{"formula": "Y3CNF2", "sg": "R-3m", "xc": "DFT-r2SCAN", "magnetic moment [μB/atom]": 0.0}
{"formula": "rhombohedral Rb3Au3Sb2", "sg": "R-3m", "xc": "DFT-HSE06", "calculated Eg [eV]": 1.5}
{"formula": "LaY2Cu4", "sg": "Immm", "xc": "DFT-r2SCAN", "D_calc [g/cm3]": 6.37, "E_hull (compound itself excluded from the hull) [meV/atom]": 20, "E_coh [eV atom⁻¹]": 4.17, "Fermi-level density of states [per eV per atom]": 0.68}
{"formula": "rhombohedral Ba2Hf5Be12", "sg": "R-3m", "case": "(0001)-oriented surface", "xc": "DFT-r2SCAN", "γ_surf [J/m^2]": 0.3}
{"formula": "hexagonal Rh6PbGe4", "sg": "P-6m2", "xc": "DFT-r2SCAN", "ΔHf [eV atom⁻¹]": -0.5}
{"formula": "tetragonal NpOS", "sg": "P4/nmm", "case": "face: (0 0 1)", "xc": "PET-OMat, on slabs that it relaxed and DFT didn't", "weighted surface energy of the Wulff shape (slabs relaxed by MLIP only) [J/m^2]": 0.56, "area fraction of the dominant facet family in the Wulff shape (slabs relaxed by MLIP only) [%]": 51, "flatness of the Wulff construction from ML-relaxed slabs without DFT relaxation": 2.15, "elongation ratio of the Wulff construction (ML-potential-relaxed slabs, no DFT relaxation)": 1, "Wulff shape sphericity from slabs relaxed only with a machine-learned potential": 0.81, "{001} facet fraction in the Wulff construction (MLIP-relaxed slabs, no DFT relaxation) [%]": 51}
{"formula": "WS2: monolayer WS2 with 4 O added and 1 S removed, structure 516f86", "xc": "DFT-r2SCAN", "E_rel (start = 0) [eV]": -5.62}
{"formula": "SnP2O7", "sg": "P63/m", "xc": "DFT-r2SCAN", "calculated Eg [eV]": 5.1}
{"formula": "fourfold-coordinated F next to Ti in ZrO2 at Δμ(O) = −2 eV", "xc": "VASP (PBEsol, Makov-Payne)", "remark": "Fermi level 2 eV below the conduction edge", "formation energy [eV]": -0.162}
{"formula": "(Cd, Se) co-doped GaAs–25% AlAs (10^18.65 cm⁻³ Cd, 10^16.5 cm⁻³ Se) grown at 400 °C and anion share 0.39", "xc": "VASP (PBEsol with hybrid band edges)", "log10 of the hole concentration in cm⁻³": 17.99, "dopant chemical potential relative to saturation [eV]": 0.584}
{"formula": "gamma-zirconium monohydride", "case": "(101)-oriented surface", "xc": "r2SCAN+rVV10", "work function φ [eV]": 4.0}
{"formula": "Ge_(1−x)Si_x (x = 5%) doped with 10^19.9 cm⁻³ Ga and grown at 850 °C", "xc": "HSE (25% exact exchange in Si, 33% in Ge) defect energies with mass action", "log10 of the hole concentration in cm⁻³": 19.90}